We ran DD-PBE0 on HSE06 geometries on a pair made of Si on the Al site and a N interstitial in aluminum nitride (charge -1, spin 1/2, about C1 symmetry, nucleus: Si with 4 N at 1.71 to 1.85 Å, part of the defect and with the most spin) (remark: this charge is never the stable one) and found that its site spin magnetisation (Voronoi-cell integration) is 0.317 electrons. When a C atom (bonded to 3 H and N; 1.7 Å above the adsorbate-free surface's top heavy atom) of intact adsorbed HfCp(NMe2)3 on fluorinated monoclinic HfO2(-111), with 18.3 F per nm² (coverage 0.76 per nm²) is calculated with r²SCAN ΔSCF on r²SCAN+rVV10 geometries (remark: not checked against measurements; the surface is metastable, as it has a lower form; a bond of the surface opens), the C 1s binding energy shift vs. C bound to 3 H and N in HfCp(NMe2)3 vapor is 0.70 eV, the ΔBE_initial(C 1s) vs. C bonded to 3 H and N in HfCp(NMe2)3(g) is 1.56 eV and the final-state component of the C 1s CLS vs C bonded to 3 H and N in HfCp(NMe2)3(g) is -0.86 eV. When the reaction Ga(C2H5)3(g) → Ga(C2H5)2* + C2H5* (dissociative adsorption; Ga(C2H5)2 goes to the In adatom and C2H5 to the In rest atom) at an adatom and the nearest rest atom (bare In and bare In) on clean InN(0001)-2×2 with In adatoms (1.30 nm² cell) is calculated with r²SCAN+rVV10 (remark: not checked against measurements), the ΔE_ads before reaction (negative if bound) is -1.48 eV and the E(product) − E(separated reactants) is -1.49 eV. When a surface Zn atom (bonded to 4 O; 1.3 Å below the adsorbate-free surface's top heavy atom) beside adsorbed atomic O on hydroxyl-covered wurtzite-type ZnO(0001) bearing 5.6 bridge-bonded OH groups per square nanometer (surface coverage 0.92 nm⁻²) is calculated with HSE06 ΔSCF on r²SCAN+rVV10 geometries (remark: the slab has an unscreened polarization field; the slab's own field lowers the top's lines by roughly 0.2 eV against the substrate's; a bond of the surface opens), the binding energy offset of the zinc 2p3/2 photoemission peak from the substrate's own peak is 0.82 eV. When atomic O adsorbed on Ru(10-15) precovered with 1.2 dmpd per nm² (1.69 nm² cell, dmpd: 2,4-dimethylpentadienyl) is calculated with rev-vdW-DF2 (remark: this method missed its lab check on clean surfaces; the clean surface's cell may differ in width), the weakening of adsorption relative to the clean surface (positive if weaker) is -0.01 eV. We ran r²SCAN on an O vacancy close to the SiO2/Si0.25Ge0.75(001) interface, with unstrained Si0.25Ge0.75 (in a-SiO2, 2.9 Å from interface 2, site bonded to 2 Si, EF at the Si0.25Ge0.75 VBM, referenced to molecular O2) (remark: one site in one model; not checked against measurements) and found that its defect formation energy in charge state +2 is 8.96 eV, its defect formation energy in charge state +1 is 8.37 eV and its defect formation energy in charge state 0 is 5.17 eV. When Ce on the Zn site in indium gallium zinc oxide [R3m, #160] (ordered structure, charge state +2, phonon-carrier scattering neglected, defect concentration 1×10²⁰ cm⁻³, directionally averaged) is calculated with r²SCAN + T-matrix and Boltzmann transport (remark: this method missed its lab check on dopants that give free carriers; the defect's scattering is probably a little low; the real, disordered material conducts heat much less well), the phonon thermal conductivity at room temperature with defect-induced force-constant changes but no mass difference is 15.6 W/mK. We ran HSE06 on r²SCAN+rVV10 geometries on orthorhombic Pca2_1 HfO2:La (6.25% of cation sites) with compensating vacancies on 1.56% and additional uncompensated vacancies on 3.12% of the O sites (fully relaxed Hf30La2O61 supercell, one special quasi-random structure) (remark: not checked against measurements) and found that its calculated bandgap (counting any defect levels) is 1.18 eV. When the band of the Si-N stretch of NH2 bonded to Si (2 modes per cell) at the reacting site after the step N-H* + HfCl4 → N-HfCl3* + HCl on β-Si3N4(10-10) surface terminated with 4.5 NH2 and 4.5 NH per nm² (1.3 nm² per periodic cell) is calculated with PBEsol (remark: the product may have lower forms), the average length of the bonds undergoing the stretching vibration is 1.740 Å. When the reaction Pt(CH3)3Cp(g) + 8 (CH3)2NNH2(g) → Pt(s) + 8 CH3NCH2(g) + 8 HCN(g) + 15 H2(g) is calculated with rev-vdW-DF2 (remark: this method missed its lab check, putting depositions too far uphill), the reaction energy (electronic) is 14.06 eV, the Gibbs reaction energy at 200 °C, all gases at 1 bar each is -4.92 eV, the Gibbs reaction energy at 300 °C, all gases at 1 bar each is -8.01 eV and the Gibbs reaction energy at 400 °C, all gases at 1 bar each is -11.15 eV. When substitutional Ni on the Ga site at the As-core 90° Shockley partial in gallium arsenide [F-43m, #216] (Burgers vector 1/6⟨112⟩, line along ⟨110⟩, glide plane (111), core structure: glide set, with the double-period reconstruction, one defect per 16.0 Å of line) is calculated with HSE06 on r²SCAN geometries (remark: the same calculation in r2SCAN missed its lab check in Si; includes the potential of a charged line, which depends on the cell), the Eb to the dislocation (Eb > 0 attractive), EF − E_VBM = 0.25 eV is 0.60 eV and the Eb to the dislocation (Eb > 0 attractive), EF − E_VBM = 1.11 eV is 1.24 eV. When interstitial Li at the 30° Shockley partial in Si [Fd-3m] (Burgers vector 1/6⟨112⟩, line along ⟨110⟩, glide plane (111), core structure: glide set, with its core atoms paired along the line, one defect per 15.4 Å of line) is calculated with HSE06 on r²SCAN geometries (remark: not checked against measurements), the most stable charge state at the dislocation core with the Fermi level at mid-gap is 1 e and the equilibrium charge state q in the bulk for EF = E_VBM + Eg/2 is 1 e.